First-principles data

Task: estimate the DFT (PBEsol) result for VPt [P4/mmm].
Answer: bulk modulus B 272 GPa

Q: What does M06-HF give for MgZn3S2Se2 [R3m] (-1% uniaxial strain along [0001])?
A: The calculated band gap is 7.8 eV.